Within r2SCAN meta-GGA, the Co-doped (11-24)[1-100] symmetric tilt GB in hcp Ru (most stable interstitial site, one solute atom per 0.65 nm²) (remark: this method missed its lab check) is found to have an energy of the segregated solute minus that of the solute on a substitutional site in bulk Ru of -0.11 eV.